{"compound": "CrSr in contact with SiO2", "method": "r2SCAN with HSE06 band edges", "remark": "a learned potential made the glass; doubtful", "EF − Ev at the interface [eV]": 6.19}
{"compound": "1L BiOI on a Mg(10-10) electrode", "method": "r2SCAN+rVV10 with HSE06 band edges", "remark": "this method failed a lab check: a barrier's change between two contacts, against spectra", "EF − Ev at the interface [eV]": 2.769}